compound; symmetry; functional; calculated E_gap [eV]
Na2NiO14P4Zr; P1, No. 1; r2SCAN+U; 4.34